Relaxed structures from a DFT study of interstitial F at the perfect screw dislocation in SiC (F-43m)

They can include metastable forms and reference structures, such as a clean host or a free molecule. Learned potentials proposed many of the starting structures, and made any amorphous part.

The defect in the dipole's cell (C288FSi288, charge -1), relaxed in r2SCAN:
577
Lattice="16.3671 -15.1168 1.5399 15.8743 15.1168 -1.5401 0 0 12.3218" pbc="T T T"
Si 23.151 7.873 -0.748
C 10.64 7.188 -0.567
C 21.358 7.276 -0.593
Si 10.642 5.304 -0.518
Si 12.422 7.83 -0.464
Si 19.549 10.426 -0.461
C 14.231 4.709 -0.385
C 19.576 4.764 -0.442
Si 16.005 5.36 -0.381
C 15.998 7.245 -0.413
Si 17.775 7.894 -0.443
C 12.42 9.714 -0.436
C 17.769 9.78 -0.4
Si 14.194 10.365 -0.367
Si 14.258 2.823 -0.274
C 14.175 12.25 -0.255
Si 15.938 12.91 -0.223
Si 31.348 0.306 0.017
Si 23.097 0.409 0
C 15.882 14.795 -0.027
C 10.922 -0.394 0.051
Si 4.422 0.367 0.07
C 19.77 -2.814 0.316
Si 10.879 -2.281 0.3
C 4.373 2.248 0.302
Si 27.692 2.784 0.323
Si 21.54 -2.163 0.377
C 25.908 2.117 0.412
C 9.13 -2.989 0.528
Si 6.146 2.866 0.508
Si 9.095 -4.817 0.604
C 6.142 4.753 0.587
C 23.403 -5.35 0.674
Si 24.063 5.349 0.692
C 24.064 7.234 0.738
C 7.284 -5.362 0.843
Si 7.938 5.337 0.818
C 7.943 7.226 0.775
Si 25.194 -4.758 0.915
C 22.259 4.783 0.913
Si 9.738 7.823 0.931
C 25.181 -2.842 0.993
Si 22.251 2.924 0.989
Si 20.461 7.909 0.984
C 20.459 9.799 1.033
Si 5.421 -2.137 1.146
C 8.269 -0.461 1.125
C 9.803 2.145 1.076
C 11.55 4.685 1.067
Si 13.33 5.327 1.131
Si 18.679 5.387 1.106
C 13.32 7.214 1.094
C 18.676 7.273 1.08
Si 15.099 7.861 1.128
Si 11.521 10.339 1.091
C 3.649 -2.8 1.204
Si 26.968 -2.259 1.212
C 20.487 2.254 1.209
Si 11.575 2.795 1.178
C 16.904 4.739 1.169
C 15.089 9.747 1.166
Si 16.865 10.397 1.167
C 15.159 2.196 1.304
Si 16.923 2.852 1.278
C 16.837 12.283 1.283
C 26.878 -0.38 1.452
C 18.751 -0.292 1.539
Si 9.948 0.265 1.465
Si 15.222 0.308 1.513
Si 28.672 0.279 1.54
Si 20.483 0.363 1.453
C 13.472 -0.351 1.56
C 5.317 -0.256 1.579
Si 1.753 0.338 1.551
C 15.411 -12.923 1.749
Si 17.177 -12.267 1.774
C 17.084 -2.834 1.773
Si 13.521 -2.236 1.752
Si 18.848 -2.178 1.789
C 28.605 2.162 1.807
Si 3.475 2.874 1.844
C 17.155 -10.38 1.882
Si 13.577 -9.793 1.918
Si 18.93 -9.735 1.945
Si 15.347 -7.257 1.923
C 15.337 -5.371 1.888
Si 17.112 -4.72 1.887
C 11.757 -2.889 1.856
C 11.793 -10.441 1.981
C 13.567 -7.906 1.958
C 18.926 -7.848 1.972
C 20.707 -5.321 2.021
Si 11.767 -4.772 1.961
Si 8.183 -2.25 2.013
Si 9.985 -7.284 2.122
Si 20.709 -7.211 2.069
C 9.986 -5.406 2.124
C 22.509 -2.798 2.054
Si 6.997 0.443 2.11
C 7.052 2.308 2.101
Si 24.981 2.812 2.091
Si 22.497 -4.702 2.151
C 24.98 4.7 2.161
Si 23.153 7.883 2.331
Si 6.378 -4.695 2.445
Si 23.122 0.446 2.447
C 8.857 4.697 2.431
C 26.109 -5.415 2.471
C 6.385 -2.794 2.541
C 23.174 2.311 2.484
Si 8.859 2.804 2.497
Si 21.355 5.402 2.493
C 10.636 7.205 2.517
C 21.361 7.28 2.489
Si 24.31 -2.266 2.559
C 19.577 4.766 2.637
Si 10.644 5.315 2.563
Si 12.42 7.837 2.617
Si 17.775 7.891 2.638
C 12.412 9.723 2.647
Si 19.548 10.42 2.62
C 27.88 -2.893 2.737
Si 19.582 2.885 2.741
C 14.228 4.704 2.696
Si 16.003 5.357 2.7
C 15.997 7.242 2.667
C 17.768 9.776 2.68
Si 14.189 10.369 2.715
Si 2.729 -2.178 2.808
Si 29.644 -2.238 2.841
C 12.478 2.161 2.781
C 17.823 2.228 2.836
Si 14.25 2.816 2.808
C 14.164 12.256 2.828
Si 15.931 12.911 2.86
C 29.598 -0.351 3.033
C 21.447 -0.255 3.022
Si 12.533 0.279 3.049
Si 17.864 0.343 3.039
C 10.731 -0.376 3.136
C 2.63 -0.294 3.06
C 16.124 -0.321 3.08
Si 26.094 0.267 3.101
Si 31.35 0.307 3.081
Si 4.364 0.358 3.144
C 15.866 14.797 3.059
C 18.076 -12.892 3.293
Si 14.505 -12.299 3.322
C 14.422 -2.866 3.308
Si 16.182 -2.206 3.277
C 14.479 -10.411 3.434
Si 16.255 -9.761 3.431
Si 14.441 -4.749 3.42
C 19.772 -2.802 3.392
Si 10.836 -2.251 3.38
Si 21.541 -2.143 3.448
C 24.421 -0.477 3.39
C 4.371 2.25 3.383
Si 27.705 2.799 3.409
C 19.828 -10.359 3.493
C 16.247 -7.874 3.465
Si 12.671 -7.282 3.515
Si 18.025 -7.227 3.495
C 12.668 -5.4 3.487
C 18.018 -5.339 3.454
Si 19.797 -4.694 3.515
C 25.93 2.144 3.506
Si 10.894 -9.803 3.568
Si 21.607 -9.729 3.632
C 10.891 -7.923 3.617
C 21.608 -7.847 3.642
C 9.047 -2.818 3.604
Si 6.136 2.922 3.599
Si 9.065 -4.741 3.681
C 6.138 4.783 3.675
Si 23.4 -7.25 3.801
C 23.405 -5.365 3.753
Si 24.06 5.347 3.768
C 24.062 7.232 3.814
C 7.279 -5.344 3.924
Si 7.941 5.345 3.901
C 7.943 7.233 3.858
Si 25.217 -4.824 3.988
C 22.26 4.767 3.997
Si 9.737 7.83 4.029
C 25.249 -2.995 4.058
Si 22.253 2.896 4.051
C 11.544 4.675 4.147
Si 20.458 7.904 4.066
C 20.453 9.789 4.117
Si 5.422 -2.159 4.225
C 9.783 2.118 4.178
C 16.904 4.738 4.249
Si 13.327 5.323 4.212
Si 18.679 5.385 4.186
C 13.319 7.212 4.172
C 18.675 7.269 4.161
Si 15.099 7.86 4.208
C 15.09 9.748 4.244
Si 11.517 10.34 4.184
Si 16.867 10.398 4.246
C 3.649 -2.811 4.283
Si 27.002 -2.286 4.289
C 20.486 2.259 4.284
Si 11.565 2.78 4.266
C 15.16 2.195 4.382
Si 16.924 2.851 4.356
C 16.84 12.286 4.36
C 27.045 -0.397 4.531
Si 20.512 0.38 4.504
C 13.472 -0.353 4.609
C 5.259 -0.292 4.636
C 18.775 -0.287 4.612
Si 1.749 0.337 4.643
Si 15.222 0.306 4.576
Si 28.744 0.278 4.625
Si 6.979 0.416 4.625
Si 9.902 0.239 4.723
C 15.411 -12.923 4.827
Si 13.518 -2.239 4.821
Si 17.178 -12.268 4.853
C 11.753 -2.895 4.913
C 17.091 -2.83 4.856
Si 18.856 -2.173 4.869
C 28.62 2.163 4.887
Si 3.473 2.874 4.928
C 17.155 -10.382 4.962
Si 13.58 -9.788 5
Si 18.93 -9.736 5.025
C 13.57 -7.902 5.04
Si 15.349 -7.254 5.005
C 15.34 -5.368 4.97
Si 11.765 -4.776 5.03
Si 17.115 -4.718 4.969
C 24.375 -0.474 5.01
C 11.799 -10.431 5.065
C 18.925 -7.851 5.052
Si 20.706 -7.217 5.148
C 20.701 -5.33 5.099
C 22.486 -2.826 5.114
Si 9.984 -7.286 5.183
C 9.983 -5.407 5.173
Si 22.487 -4.717 5.223
C 7.041 2.24 5.159
Si 24.974 2.811 5.155
C 24.969 4.697 5.24
Si 8.176 -2.302 5.271
Si 23.151 7.872 5.413
Si 6.368 -4.711 5.534
Si 24.289 -2.304 5.461
C 8.848 4.691 5.51
C 26.102 -5.405 5.581
C 6.367 -2.823 5.644
C 8.262 -0.472 5.61
C 23.158 2.256 5.555
Si 8.839 2.796 5.575
Si 10.641 5.306 5.643
Si 21.355 5.395 5.57
C 10.64 7.191 5.594
C 21.36 7.272 5.57
C 19.577 4.763 5.718
C 15.998 7.245 5.748
Si 12.422 7.832 5.697
Si 17.776 7.893 5.718
C 12.419 9.717 5.726
Si 19.549 10.425 5.701
C 27.868 -2.893 5.841
Si 23.033 0.448 5.771
Si 19.581 2.884 5.821
C 14.232 4.709 5.776
Si 16.006 5.359 5.781
C 17.769 9.779 5.761
Si 14.193 10.366 5.794
Si 2.734 -2.172 5.888
Si 29.635 -2.24 5.934
C 12.496 2.164 5.862
C 17.823 2.227 5.916
Si 14.258 2.823 5.887
C 14.173 12.251 5.906
Si 15.936 12.91 5.938
Si 26.037 0.254 6.005
C 29.587 -0.354 6.148
C 2.659 -0.288 6.144
C 21.398 -0.274 6.116
Si 12.617 0.279 6.126
Si 17.869 0.343 6.116
C 15.879 14.795 6.134
C 10.923 -0.394 6.212
C 16.117 -0.319 6.158
Si 31.341 0.306 6.18
Si 4.422 0.367 6.232
C 18.073 -12.891 6.375
Si 14.511 -12.295 6.403
C 14.414 -2.861 6.388
Si 16.179 -2.204 6.357
C 14.482 -10.409 6.515
Si 16.257 -9.76 6.512
C 16.248 -7.874 6.545
C 18.019 -5.34 6.536
Si 14.436 -4.746 6.5
C 19.777 -2.808 6.475
Si 10.879 -2.281 6.461
Si 21.547 -2.165 6.535
C 4.373 2.248 6.463
Si 27.689 2.784 6.48
C 19.828 -10.357 6.575
Si 10.888 -9.799 6.647
Si 12.667 -7.278 6.596
Si 18.026 -7.227 6.576
C 12.66 -5.393 6.568
Si 19.798 -4.699 6.596
C 25.899 2.121 6.561
Si 21.607 -9.721 6.723
C 10.881 -7.911 6.697
C 21.609 -7.838 6.727
C 9.13 -2.99 6.689
Si 6.147 2.867 6.669
C 6.143 4.754 6.748
C 23.4 -5.344 6.835
Si 9.095 -4.817 6.765
Si 23.402 -7.239 6.884
Si 24.064 5.342 6.852
C 7.942 7.229 6.935
C 24.063 7.228 6.898
C 7.284 -5.363 7.004
Si 7.938 5.339 6.979
Si 25.184 -4.738 7.071
C 22.263 4.764 7.075
Si 9.737 7.83 7.089
Si 20.462 7.905 7.145
C 25.155 -2.802 7.15
C 9.803 2.145 7.237
Si 22.241 2.903 7.152
C 11.55 4.685 7.227
C 18.677 7.271 7.242
C 20.46 9.796 7.195
Si 5.421 -2.138 7.307
C 8.27 -0.462 7.286
Si 11.575 2.795 7.339
C 16.905 4.738 7.33
Si 13.33 5.327 7.292
Si 18.681 5.385 7.268
C 13.32 7.215 7.254
Si 15.1 7.861 7.289
C 15.09 9.748 7.326
Si 11.519 10.345 7.25
Si 16.866 10.397 7.327
C 3.649 -2.801 7.365
Si 26.952 -2.247 7.373
F 23.697 0.027 7.386
C 20.483 2.256 7.37
Si 16.925 2.851 7.439
C 16.837 12.283 7.442
C 15.161 2.195 7.465
C 26.833 -0.37 7.617
Si 9.948 0.265 7.626
Si 20.5 0.38 7.613
C 13.474 -0.351 7.72
C 5.317 -0.256 7.74
C 18.771 -0.29 7.699
Si 1.752 0.337 7.712
Si 15.225 0.308 7.673
Si 28.65 0.281 7.706
C 15.409 -12.923 7.911
Si 17.176 -12.268 7.936
C 17.09 -2.832 7.934
Si 13.522 -2.236 7.913
C 17.154 -10.381 8.043
C 15.339 -5.37 8.049
Si 17.114 -4.719 8.049
C 11.757 -2.889 8.017
Si 18.855 -2.176 7.951
C 28.597 2.164 7.968
Si 3.474 2.873 8.005
C 11.791 -10.441 8.141
Si 13.576 -9.793 8.079
Si 18.93 -9.735 8.106
C 13.567 -7.906 8.118
C 18.926 -7.847 8.134
Si 15.347 -7.257 8.084
Si 11.766 -4.773 8.122
Si 20.709 -7.21 8.231
C 20.707 -5.319 8.184
C 22.502 -2.79 8.227
Si 8.183 -2.251 8.174
Si 9.985 -7.286 8.283
C 9.985 -5.408 8.285
Si 22.497 -4.699 8.315
Si 6.997 0.443 8.27
C 7.052 2.308 8.262
Si 24.984 2.805 8.254
C 24.976 4.691 8.324
Si 23.154 7.879 8.492
C 26.104 -5.403 8.628
Si 6.378 -4.697 8.606
C 8.857 4.697 8.591
C 6.385 -2.795 8.702
C 23.162 2.286 8.654
Si 8.859 2.804 8.657
Si 10.644 5.316 8.722
Si 21.357 5.393 8.656
C 10.636 7.207 8.674
C 21.362 7.273 8.65
Si 24.297 -2.264 8.766
C 19.578 4.763 8.8
C 15.997 7.242 8.828
Si 12.42 7.838 8.776
Si 17.775 7.891 8.799
C 12.412 9.724 8.804
C 17.768 9.776 8.84
Si 19.548 10.419 8.78
C 27.873 -2.885 8.896
C 12.478 2.16 8.942
Si 19.581 2.883 8.911
C 14.228 4.704 8.857
Si 16.003 5.356 8.861
Si 14.19 10.37 8.874
Si 2.729 -2.178 8.969
Si 29.641 -2.235 9.001
Si 23.065 0.497 9.001
C 17.824 2.227 8.998
Si 14.251 2.816 8.968
C 14.165 12.256 8.985
Si 15.932 12.912 9.019
C 2.63 -0.294 9.22
C 16.129 -0.321 9.239
C 21.421 -0.26 9.211
C 29.592 -0.349 9.192
Si 12.534 0.279 9.209
Si 17.871 0.342 9.203
Si 31.347 0.308 9.24
C 15.868 14.798 9.216
C 10.732 -0.376 9.297
Si 26.071 0.275 9.308
Si 4.365 0.358 9.304
Si 16.183 -2.206 9.438
C 18.075 -12.892 9.454
Si 14.5 -12.3 9.483
C 14.423 -2.866 9.469
Si 10.836 -2.252 9.541
C 4.371 2.249 9.544
C 14.476 -10.412 9.595
Si 16.254 -9.762 9.592
C 16.246 -7.874 9.626
C 12.668 -5.401 9.648
C 18.017 -5.339 9.616
Si 14.44 -4.75 9.58
C 19.77 -2.802 9.559
Si 21.538 -2.156 9.634
Si 27.702 2.8 9.573
C 19.828 -10.359 9.654
Si 10.893 -9.806 9.73
Si 12.67 -7.283 9.676
Si 18.025 -7.227 9.657
Si 19.796 -4.696 9.679
C 25.926 2.148 9.674
Si 21.607 -9.729 9.793
C 10.889 -7.926 9.778
C 21.608 -7.847 9.803
Si 9.065 -4.742 9.842
C 9.047 -2.82 9.765
C 24.393 -0.449 9.76
Si 6.136 2.921 9.76
C 6.138 4.782 9.836
C 23.406 -5.364 9.916
Si 24.061 5.342 9.934
Si 23.4 -7.25 9.962
C 7.944 7.231 10.019
C 24.062 7.229 9.976
C 7.279 -5.347 10.085
Si 7.941 5.343 10.062
Si 25.218 -4.823 10.152
C 25.251 -2.991 10.237
C 22.262 4.762 10.164
Si 9.738 7.826 10.188
Si 20.458 7.904 10.226
C 9.783 2.117 10.339
Si 22.246 2.893 10.261
C 11.543 4.675 10.307
Si 18.678 5.384 10.348
C 13.318 7.212 10.332
C 18.675 7.269 10.322
C 20.453 9.789 10.276
Si 11.52 10.337 10.344
C 3.649 -2.812 10.443
Si 5.422 -2.159 10.386
Si 11.564 2.78 10.426
C 16.904 4.738 10.41
Si 13.327 5.323 10.372
Si 15.099 7.86 10.368
C 15.09 9.748 10.404
Si 16.867 10.398 10.406
Si 27.006 -2.281 10.457
C 15.16 2.195 10.542
C 20.482 2.253 10.456
Si 16.924 2.85 10.518
C 16.84 12.286 10.52
C 27.049 -0.392 10.708
Si 15.221 0.306 10.735
Si 20.511 0.372 10.714
C 13.471 -0.354 10.768
C 5.259 -0.292 10.797
C 18.768 -0.289 10.778
Si 1.75 0.338 10.802
Si 28.745 0.28 10.788
Si 6.979 0.416 10.786
Si 9.902 0.239 10.883
C 15.409 -12.923 10.987
Si 17.176 -12.269 11.013
C 17.087 -2.832 11.018
Si 13.517 -2.24 10.981
Si 18.85 -2.173 11.035
C 28.62 2.164 11.049
C 17.154 -10.382 11.123
C 15.339 -5.369 11.131
Si 17.113 -4.719 11.131
C 11.753 -2.896 11.074
Si 3.473 2.873 11.089
C 11.798 -10.432 11.227
Si 13.579 -9.788 11.162
Si 18.93 -9.737 11.186
C 13.569 -7.902 11.201
C 18.924 -7.852 11.213
Si 15.348 -7.255 11.166
Si 11.765 -4.777 11.19
Si 9.983 -7.288 11.345
Si 20.706 -7.218 11.31
C 9.982 -5.409 11.334
C 20.701 -5.332 11.262
C 22.492 -2.828 11.283
C 7.041 2.239 11.32
Si 24.961 2.804 11.34
Si 22.488 -4.718 11.388
Si 8.176 -2.302 11.431
C 24.41 -0.49 11.38
C 24.969 4.695 11.407
C 26.107 -5.412 11.74
Si 6.368 -4.711 11.694
Si 24.303 -2.322 11.672
C 23.162 2.23 11.743
Si 8.839 2.795 11.736
C 8.848 4.689 11.67
Si 21.351 5.402 11.733
C 6.367 -2.823 11.804
C 8.262 -0.472 11.771
C 27.877 -2.896 12
Si 2.734 -2.172 12.048
C 12.495 2.164 12.023
Si 19.579 2.883 11.99
Si 29.642 -2.24 12.093
C 17.819 2.227 12.079
Si 26.045 0.241 12.208
C 29.6 -0.354 12.304
C 2.66 -0.287 12.304
C 16.109 -0.32 12.319
C 21.376 -0.294 12.284
Si 12.617 0.279 12.286
Si 17.859 0.342 12.278
C 18.073 -12.891 12.535
C 14.411 -2.862 12.549
Si 16.175 -2.205 12.518
Si 14.51 -12.294 12.565
C 14.482 -10.409 12.676
C 19.828 -10.357 12.735
Si 16.257 -9.76 12.672
C 16.248 -7.875 12.706
Si 18.025 -7.229 12.737
C 12.659 -5.394 12.729
C 18.017 -5.343 12.697
Si 14.435 -4.747 12.661
Si 10.887 -9.8 12.811
Si 12.666 -7.279 12.757
Si 19.795 -4.701 12.758
Si 21.607 -9.722 12.884
C 10.881 -7.912 12.859
C 21.609 -7.84 12.888
Si 23.403 -7.243 13.045
